DFT results

## m-zirconium oxide, Sc-N pair (Sc_Zr–N_O), charge +1, spin 1/2, on the O site with 3 Zr at a mean 2.09 Å, about C1 symmetry, nucleus: Zr with 6 O at 2.06 to 2.27 Å and 1 N at 2.25 Å, 2.25 Å from the atom with the most spin
HSE06 results
remark: the isotropic part is numerically unsure by about 3 MHz; the isotropic part lacks core polarization
⁹¹Zr Fermi contact term A_iso: 11.3 MHz

## WC (space group P-6m2), interstitial Rh
RPBE on r2SCAN geometries results
remark: not checked against measurements
heat of solution of Rh from bulk rhodium: 10.29 eV

## cubic platinum (Pt) (space group Fm-3m, #225), substitutional Ag on the Pt site at the 1/2⟨110⟩ edge dislocation, b = 1/2⟨110⟩, line direction ⟨112⟩, slip plane (111), defect spacing of 9.6 Å along the line
PBEsol results
Ag nearest-neighbour distance in bulk: 2.78 Å
q_Löwdin(Ag), bulk: 0.44 e

## alpha-Al2O3 (space group R-3c), Ga on Al's site next to Zr on Al's site, in its lowest form at each charge
DD-r2SCAN results
remark: not checked against measurements
relaxation volume ΔV_rel of the -1 charge state, Fermi energy at the valence band edge: 21.5 Å³
relaxation volume ΔV_rel of the -1 charge state, Fermi energy at the conduction band edge: 13.5 Å³
dΔE_f/dε for (001) in-plane biaxial strain (positive in tension), q = -1, εF = 0 at the VBM: -773 meV/%
linear coefficient of E_f(ε) for uniaxial stress in the [100] direction, ε > 0 in tension, charge state -1, εF at the VBM: -273 meV/%

## (NH2 + H)/GaN(10-10) (one Ga-NH2 bond per top Ga, one N-H bond per top N), Ga atom (in C2H6Ga; bonded to 2 C, and to 2 N of the surface) of the adsorbed product of the step N-H* + GaMe3 → N-GaMe2* + CH4, at a coverage of 1.01/nm²
r2SCAN ΔSCF on r2SCAN+rVV10 geometries results
remark: its lab check passed, but had no case like this; the product may have lower forms
Ga 2p3/2 binding energy shift relative to the substrate peak: -0.05 eV
Ga 2p3/2 initial-state shift vs. the substrate line: -0.29 eV
ΔBE_final(Ga 2p3/2) vs. substrate peak: 0.24 eV

## monolayer AgSbP2Se6 in the CuInP2S6 structure, downward-pointing dipole, relaxed from a polar starting structure
r2SCAN+rVV10 results
remark: not checked against measurements; it has no polar well
d(Ag–Se) for 6-fold coordinated Ag: 2.87 Å
d(Sb–Se) for 6-fold coordinated Sb: 2.89 Å

## P21/c monoclinic phase of ZrO2 with Tb dopants at 12.5% of cation sites and charge-neutralizing O vacancies at 3.12% of sites, unstressed, disorder represented by a single Zr28Tb4O62 quasirandom cell
HSE06 on r2SCAN+rVV10 geometries results
remark: not checked against measurements; a more distorted form of the stress-free polar phase is lower; 4f levels left out
ΔE_HOMO relative to the polar Pca2_1 phase, aligned at the anions: -0.05 eV
ΔE_CBM vs polar Pca21 phase (anion alignment): 0.04 eV

## clean (100) surface of copper, band of the rock of CH3 bonded to N (mixed with the antisymmetric N-C stretch of CH3 bonded to N; the 4th highest in wavenumber of 4 such; one mode per cell) at the reacting site after the step SiMe3(NMe2) → SiMe3* + NMe2*, computational cell 1.0 nm² in area
rev-vdW-DF2 results
remark: not checked against measurements; the product may have lower forms
infrared band strength per cell for out-of-plane polarisation: 0.0 km/mol

## gadolinium and fluorine co-doped monoclinic HfO2 (P21/c) with cation-site and anion-site dopant fractions of 12.5% and 6.25% respectively, unstressed, disorder represented by a single Hf28Gd4O60F4 quasirandom cell
r2SCAN+rVV10 results
average low-frequency dielectric constant at constant strain: 16.8
minimum principal value of the static relative permittivity tensor at fixed strain: 14.3
intermediate principal component of the static permittivity tensor (clamped): 17.6
largest principal static relative permittivity ε^S: 18.4

## Mg-substituted InSb (F-43m, 1.56% Mg occupancy on the In site, 2.3×10²⁰ cm⁻³), neutral dopant repeated periodically, cell clamped at the dopant-free r2SCAN+rVV10 lattice, SO coupling ignored
LAK on r2SCAN geometries results
remark: the same calculation in HSE06 missed its lab check
absorption-edge blueshift of the pristine host in the rigid-band approximation (RBA) at equivalent hole doping: 0.270 eV
optical effective mass m*_opt (undoped host, rigid bands, same hole concentration): 0.371 m_0
unscreened plasma energy of the undoped host in the rigid-band approximation at the same hole concentration: 0.916 eV

## ZnO (P63mc) with P on 1.39% of the Zn sites (5.9×10²⁰ cm⁻³), periodic array of neutral dopants, at the undoped r2SCAN lattice, site symmetry 3m, no spin-orbit coupling
r2SCAN results
remark: not checked against measurements
doped-to-undoped band velocity ratio at the Fermi surface, corrected for supercell band folding: 0.99
spectral weight retained by the unfolded band at EF: 94 %
fraction of the band's weight on phosphorus at the Fermi surface: 0.4 %
replaced-atom character of the undoped band at the Fermi surface: 0.6 %

## t-HfO2:Er (P42/nmc) with 6.25% Er on the cation sublattice and 1.56% charge-compensating V_O on the O sublattice, on a (111) polar-phase template at 0% epitaxial strain, in its own energetically favored orientation, one Hf30Er2O63 quasirandom configuration
LDA results
remark: the same calculation in r2SCAN+rVV10 missed its lab check; the tetragonal cell is distorted, and is tetragonal only on average
ΔE vs. polar Pca21 film: 29.0 meV per formula unit

## the aqueous cleavage of the Si-P bond of SiF3-PH2 (a cluster model of phosphorus-doped silicon) by water, 3 further explicit waters, in pure water, associative path
LC-ωPBE-D3(BJ)/SMD//B3LYP-D4 results
remark: this method missed its lab check; in ωB97M-V/SMD it lies below a neighboring minimum, so is no barrier from that side
G(TS2) − G(separated reactants) for H transfer at 25 °C: 5.9 kJ mol⁻¹

## Ti2CN (space group I41/amd), interstitial Ta, an ordered alloy
PBEsol on r2SCAN geometries results
remark: not checked against measurements; it pushes an atom of Ti off its site
heat of solution of Ta from bulk tantalum: 8.85 eV

## inward transport of fluorine atoms at the (111)-oriented iridium surface, the most weakly bound atom of an adsorbed layer of 5.2 F atoms/nm² (3 per cell), with the others left on the surface, from its most stable site on the surface to that 2.15 to 4.3 Å deep
rev-vdW-DF2 results
remark: not checked against measurements; metastable, as a structure with another adatom moved lies lower; rough, as the saddle is mainly a motion of other atoms; the saddle leads to a state with a displaced host atom; the saddle leads to a state with another adatom moved
zero-point energy correction to the barrier: 0 eV

## α-cristobalite SiO2(101) with 4.9 single silanols per nm², band of the antisymmetric Si-O stretch of O bonded to two Si (one mode per cell) at the reacting site before the step O-SiH3* + H2O → O-SiH2(OH)* + H2 (earlier: SiH3(NiPr2) binds at O-H and loses NiPr2 as HNiPr2), 1.6 nm² cell
rev-vdW-DF2 results
average bond length for the stretching mode: 1.631 Å

## reaction Rh(C2H4)2(Cp)* + O* → Rh(C2H4)2* + cyclo[CH(O)CHCHCHCH]* on Rh(111) precovered with 5.1 O per nm², slab area 1.57 × 10⁻¹⁴ cm² per cell
RPBE//rev-vdW-DF2 results
remark: only an estimate, as no saddle converged; the clean surface's cell may differ in width; the clean surface's value is doubtful; it binds differently on the clean surface
coverage-induced shift of the transition-state energy from its clean-surface value, both relative to the gas phase: 0.28 eV

## gaseous Cr(CO)5(PH3)⁻, doublet, in loosely held pieces, anion of: pentacarbonyl(phosphine)chromium
ωB97X-D3(BJ) results
Cr Hirshfeld charge: 0.13 e
Hirshfeld spin population on the Cr atom: 0.29

## t-Hf0.25Zr0.75O2:Gd (P42/nmc) with 6.25% Gd on the cation sublattice and 1.56% charge-compensating V_O on the O sublattice, unstressed, disorder represented by a single Zr23Hf7Gd2O63 quasirandom cell
HSE06 results
remark: not checked against measurements
shortest axis of the pseudocubic unit cell: 5.104 Å
bpc (apc ≤ bpc ≤ cpc): 5.107 Å
maximum pseudocubic lattice parameter: 5.190 Å

## wurtzite GaN with 8.33% Ca and 8.33% Ti on the cation sublattice, (0001) film, +2% biaxial strain, one Ga40Ca4Ti4N48 SQS, lowest-barrier unconstrained switching path found, 48 f.u.
r2SCAN+rVV10 results
remark: not checked against measurements
polarization switching barrier: 84.0 meV per formula unit

## amorphous In2O3, O atom (bonded to 4 In at 2.06 to 2.33 Å), defect-free, quenched sample 6
r2SCAN results
remark: such values missed their lab check; a learned potential made the glass
¹⁷O quadrupole coupling constant (C_Q): -2.43 MHz
asymmetry ηQ of the quadrupole coupling tensor: 0.47

## monoclinic indium gallium zinc oxide (InGaZnO4) (space group P2/m, #10), vacancy-Al pair (Vac_Zn–Al_Zn), ordered cations, spin moment of 1 μB in the +2 charge state and 0 μB in the +1 charge state
r2SCAN results
remark: one charge is never the lowest (negative U); such values missed their lab check
effective phonon energy ħΩ in charge state +2, along the +2/+1 configuration coordinate: 26 meV
relaxation energy in charge state +1, from the equilibrium geometry of charge state +2: 1.32 eV
HR factor, q = +1, starting at the q = +2 geometry: 41
effective phonon energy ħΩ in charge state +1, along the +2/+1 configuration coordinate: 29 meV

## β-phase Si3N4 (0001) surface with areal densities of 6.0 NH2/nm² and 6.0 NH/nm², band of the N-C stretch of CH3 bonded to N (mixed with the C-C stretch of CH3 bonded to C; the lower in wavenumber of 2 such; one mode per cell) at the reacting site before the step N-Hf(NH2)(NEtMe)2* + NH3 → N-Hf(NH2)2(NEtMe)* + HNEtMe (earlier: Hf(NEtMe)4 binds at N-H and loses NEtMe as HNEtMe, then NH3 replaces the grafted group's NEtMe with NH2, releasing HNEtMe), computational cell 1.5 nm² in area
PBEsol results
remark: not checked against measurements; rough, from few k-points
IIR per cell (in-plane, x + y): 130 km/mol

## aqueous HF + HCl etch step that breaks the Si-O bond of the SiO2 model cluster Si(OH)F2-OSi(OH)3, associative route in 1 M pre-associated etchant with 3 extra explicit solvent waters
B3LYP-D4/C-PCM results
remark: this method missed its lab check
ΔG at 25 °C from the lower to the upper of the two points defining the ωB97M-V barrier: 25.4 kJ mol⁻¹